Calculated properties

Task: estimate the r2SCAN meta-GGA result for Be on Ti's site in amorphous Ti42Si8N50 (mean over sites) (remark: not checked against measurements; a learned potential made the glass; only 2 sites gave a value; sites were chosen for an easy hop of the host's atom).
Answer: binding energy to a neighboring Ti vacancy (positive = attractive) -0.01 eV and energy barrier for hopping into an adjacent Ti vacancy 0.42 eV